First-principles data

crystal, space group, case, theory, remark, result
Ta₃Nb₂W₅ intermetallic, "P2/m, monoclinic", "(1 1 0) slab, 7.1 Å thick film", HSE, doubtful, mean density of states in a window of roughly ±0.2 eV centred on EF 0.664 states/eV per atom
Ca2 I1 K1 O6, "R3, rhombohedral", "neutral Ca antisite on the I site, 40-atom supercell", GGA-PBEsol, -, theoretical maximum gap around the Fermi energy 1.470 eV; theoretical occupied-unoccupied gap 0.200 eV
Ba₂ThAg₂Se₅ (barium thorium silver selenide), "C2/m, monoclinic", "(1 0 0) slab, 19.0 Å thick film", vdW-DF2, -, VBM depth below vacuum 4.60 eV
AuCuZn₂ intermetallic, "Pmmn, orthorhombic", "(1 0 0) slab, 4.4 Å thick film", r²SCAN+D3(BJ)-ATM, doubtful: it includes the strain energy of another functional's geometry, E_surf 1.14 J/m²
V₇Cr intermetallic, "I4/mmm, tetragonal", -, PET-OMat-S (machine-learned potential), -, C11 193.5 GPa; C12 198.0 GPa; C13 135.8 GPa; C33 250.9 GPa; C44 -3.03 GPa
S1 Se2 Si1 Sn2 Te1, "Cm, monoclinic", -, GGA-PBEsol, -, me* 0.46 m₀
Ti₂WAl intermetallic, "P4/mmm, tetragonal", "neutral Al antisite on the W site, 32-atom supercell", r²SCAN, -, average displacement of first-nearest-neighbor atoms away from the defect site 0.020 Å; maximum atomic displacement in the host lattice 0.049 Å
Ba2Pt8As, Cm, "neutral Ba vacancy, 33-atom cell, from the pure elements", HSE, doubtful: it includes the strain energy of another functional's geometry, E_f 5.01 eV
RhPt2Cu2Ni3, C2/m, -, GGA-PBEsol, -, mean density of states in a window of roughly ±0.4 eV centred on EF 1.415 states/eV per atom; max. Γ phonon freq. (computed cell) 282.3 cm^-1; ΔE_mix vs. I4/mmm RhPt₂Cu₅ and I4/mmm RhPt₂Ni₅ -4.288 meV/atom
Cs2CaCd2S4, C2/m, -, GGA-PBEsol, without LO-TO splitting, top zone-centre optical mode 293 cm^-1
CsRbH2Cl4, I422, "(100) surface, 7.2 Å film", SG4, -, VBM depth below vacuum 6.88 eV
Pb1 S1 Sn1 Te1, "P-1, triclinic", "I on the Te site (next to 4 Pb and 2 Sn), 1 in every 8 substituted", r²SCAN-L, doubtful: it includes the strain energy of another functional's geometry, substitution energy 0.01 eV